PBEsol on HSE06 geometries predicts that an O vacancy with added 2 H (charge 0; 0.3 Å into the amorphous SiO2 from the interface; nearest its centre are O at 1.8 Å, H at 2.0 Å and O at 2.2 Å) in a stack of monoclinic HfO2(001) on amorphous SiO2 (remark: atoms' shifts narrowly missed their lab check; one small model of the interface; atoms move off their sites) has an initial-state O 1s binding-energy shift caused by the defect (one atom 2.8 Å from the defect's centre) of 0.00 eV, an initial-state Hf 4f binding-energy shift caused by the defect (one atom 2.8 Å from the defect's centre) of -0.27 eV, an initial-state O 1s binding-energy shift caused by the defect (one atom 2.9 Å from the defect's centre) of 0.04 eV, an initial-state Hf 4f binding-energy shift caused by the defect (one atom 3.3 Å from the defect's centre) of -0.09 eV, an initial-state O 1s binding-energy shift caused by the defect (one atom 3.7 Å from the defect's centre) of 1.38 eV and an initial-state O 1s binding-energy shift caused by the defect (one atom 4.0 Å from the defect's centre) of -0.28 eV.